Simulation summary

Formula  Symmetry  System  Functional  Remark  E$_C$ − E$_D$ for La (HSE06) [eV]  HSE06 trap depth of the deepest defect level, relative to the nearest band edge [eV]
Ca$_2$BCN  Cmcm  La$_{\mathrm{Ca}}$ center  the study of a defect in HSE06 (with r2SCAN's lattice and size correction)  -  0.19  0.19
Mg$_4$N$_2$S  Fd$\bar{3}$m  La$_{\mathrm{Mg}}$ center  a hydrogen-like model (on r2SCAN+rVV10's band mass)  a hydrogen-like estimate  0.05  0.05